Calculations on oxygen vacancy near the a-HfO2/a-InGa3Zn2O8 interface (1.4 Å into the amorphous InGa3Zn2O8 from interface 1, at a site bonded to 2 Ga + 1 Hf) with DFT-r2SCAN (remark: one site in one model; shallow levels aren't counted; includes a wider rearrangement of the stack; a lower structure may be missing) yield a lowest-formation-energy charge state across the whole amorphous InGa3Zn2O8 band gap of 2 e.